PBEsol ΔSCF on HSE06 geometries gives a Zr atom (bonded to 2 F at 2.04 to 2.15 Å and 5 O at 2.04 to 2.16 Å; bonded to the added F; 1.6 Å into the orthorhombic Hf0.5Zr0.5O2 from the interface) at an O vacancy with added 2 F (charge 0; 0.7 Å into the orthorhombic Hf0.5Zr0.5O2 from the interface) in a stack of o-Hf0.5Zr0.5O2(100)/a-SiO2 heterostructure (remark: atoms' shifts narrowly missed their lab check; one small model of the interface; the alloy is an ordered stand-in) a zirconium 3d binding-energy shift relative to the mean line inside defect-free orthorhombic Hf0.5Zr0.5O2 of 0.22 eV, a ground-state part of the Zr 3d core-level binding-energy shift vs. the average line in pristine orthorhombic Hf0.5Zr0.5O2 of 0.02 eV and a core-hole screening contribution to the Zr 3d BE shift, referenced to the average over interior sites of defect-free o-Hf0.5Zr0.5O2 of 0.20 eV.
HSE06+D3(BJ)//r²SCAN+rVV10 predicts that Cu_4 on bare Si(100)-p(2×2) with tilted (buckled) dimers (lowest-energy structure found, unreacted with the surface) (remark: the same calculation in r2SCAN+rVV10 missed its lab check) has a binding energy per atom relative to free atoms (positive = bound) of 3.22 eV and a fragmentation energy, N → 2 + 2 atoms, both fragments adsorbed of 0.73 eV.
rev-vdW-DF2//r²SCAN+rVV10 predicts that PH3 adsorbed on the clean GaP(110) surface (undissociated, 0.80 molecules/nm²) (remark: the same calculation in r2SCAN+rVV10 missed its lab check) has a ΔE_ads (negative means binding) of -0.74 eV.
rev-vdW-DF2 gives the band of the bend of OH bonded to Si (mixed with the rock of CH3 bonded to Si; 2 modes per cell) at the reacting site before the step O-H* + HfCl4 → O-HfCl3* + HCl on α-cristobalite SiO2(101) with a trimethylsiloxy grafting density of 2.4 nm⁻² and 2.4 OH groups per nm² (A_cell = 1.6 nm²) (remark: such values missed their lab check in r2SCAN+rVV10; one of several forms of this termination) an intensity-weighted average harmonic wavenumber of 850 cm^-1.